1. monoclinic HfO2, Mo_i, charge +2, spin 1, about Ci symmetry, nucleus: Hf with 7 O at 2.03 to 2.23 Å, 3.83 Å from the atom with the most spin, mean of 2 alike: HSE (remark: hardly checked against measurements for such a metal; the ground state is unsure; the isotropic part lacks core polarization) smallest-magnitude principal value of the ¹⁷⁷Hf hyperfine tensor 5.58 MHz, intermediate-magnitude principal value of the ¹⁷⁷Hf hyperfine tensor 5.67 MHz, ¹⁷⁷Hf principal hyperfine coupling constant (largest in magnitude) 6.76 MHz
2. Li2Tl (space group Cmcm, No. 63), r2SCAN structure, axes a < c < b: LAK average carrier speed at the Fermi level 9.91 ×10⁵ m/s
3. gaseous ReO3Me, name: methyltrioxorhenium: binary-encounter-Bethe (BEB) theory on Hartree-Fock orbitals with an ωB97M-V threshold (remark: not checked against measurements; Hartree-Fock's electronic state may differ from DFT's) electron-impact ionisation rate coefficient for Maxwellian electrons at kT = 2 eV 5.7e-17 m³/s, electron-impact ionisation rate coefficient for Maxwellian electrons at kT = 3 eV 7.5e-16 m³/s, electron-impact ionisation rate coefficient for Maxwellian electrons at kT = 5 eV 7.2e-15 m³/s, electron-impact ionisation rate coefficient for Maxwellian electrons at kT = 10 eV 5e-14 m³/s
4. Ru(0001) with a terrace F density of 8.9 per nm², etch step *RuO + *F → RuOF(g) (the Ru is an adatom, and takes F from the terrace), 1.01 nm² cell: r2SCAN+rVV10 (remark: not checked against measurements; the initial surface has a lower form; the open-shell product is less sure) ΔEr for forming the separated products 3.25 eV
5. EI fragmentation WCl5(NH2) + e⁻ → [NH2]⁺ + WCl5 + 2e⁻ (gas phase): B2GP-PLYP-D3(BJ)//ωB97X-D3(BJ) (remark: not checked against measurements) thermodynamic threshold energy at 0 K 13.55 eV
6. Ge dangling bond (backed by two Si and one Ge) with added F near the interface of SiO2 on relaxed Si0.25Ge0.75(001), 0.9 Å into the Si0.25Ge0.75 from interface 1: HISS (remark: one site in one model; the site was built around H, so may be tight; a lower structure may be missing; not checked against measurements) final-minus-initial energy of the passivation reaction, exchanging atoms with molecular F2, at EF = Ev + Eg/2 of Si0.25Ge0.75 -4.23 eV, passivation reaction energy (negative if exothermic) from HF, releasing 1/2 H2 (Fermi level at mid-gap of Si0.25Ge0.75) -1.19 eV
7. an isolated pair of neutral Ar and Kr atoms, lowest electronic state found, spin-unrestricted: scalar-relativistic r2SCAN 2M_S at R = 3 Å 0.00, 2M_S at R = 3.25 Å 0.00, 2M_S at R = 3.5 Å 0.00
8. gas-phase dissociative ionization e⁻ + AlMe2(iPr) → AlMe(iPr) + CH3⁺ + 2 e⁻: CCSD(T)//ωB97X-D3(BJ) (remark: not checked against measurements) thermodynamic threshold energy at 0 K 13.33 eV